Simulation summary

ScTlSSe in P-6m2
functional: PBEsol
lowest optical-branch frequency at the BZ center (negative for an imaginary mode): 35.30 cm-1

orthorhombic CaS₃ (calcium trisulfide) in Aea2, at the lattice parameters of SrS₃
functional: PBEsol
lowest optical-branch frequency at the BZ center (negative for an imaginary mode): -58.07 cm-1

tetragonal ZnAlBO₄ in I4̄, (001) biaxial strain, ε∥ = +1.6%, ε⊥ = 0
functional: PBEsol
lowest optical-branch frequency at the BZ center (negative for an imaginary mode): 170.2 cm-1
average ε∞: 3.201
mean long-wavelength refractive index: 1.789
birefringence (ne − no): -0.011

Zr2CuZn in P4/mmm
functional: HSE06
lowest optical-branch frequency at the BZ center (negative for an imaginary mode): 111.2 cm-1

tetragonal BaPbO3 in I4/mcm, +1% biaxial strain in the (100) plane
functional: r²SCAN
lowest optical-branch frequency at the BZ center (negative for an imaginary mode): -45.74 cm-1

ottemannite (ditin trisulfide)
functional: PBEsol0
lowest optical-branch frequency at the BZ center (negative for an imaginary mode): 30.96 cm-1

hexagonal KInO₂ in P6₃/mmc
functional: LDA
lowest optical-branch frequency at the BZ center (negative for an imaginary mode): 59.96 cm-1

A15 trivanadium silicide, +0.8% strain applied along the [111] axis
functional: HSE06
lowest optical-branch frequency at the BZ center (negative for an imaginary mode): -355.9 cm-1

cubic TiRhCuGa in F4̄3m, (111)-plane biaxial strain: -2.4%
functional: PBEsol
lowest optical-branch frequency at the BZ center (negative for an imaginary mode): 112.5 cm-1

orthorhombic V₂Co₃Ni in Cmmm
functional: HSE06
lowest optical-branch frequency at the BZ center (negative for an imaginary mode): 103.0 cm-1

In6NP2As3 in P3m1, +2% biaxial strain in the (0001) plane
functional: PBEsol
lowest optical-branch frequency at the BZ center (negative for an imaginary mode): 28.14 cm-1

hexagonal RbZnP in P6₃/mmc
functional: HSE06
lowest optical-branch frequency at the BZ center (negative for an imaginary mode): 54.21 cm-1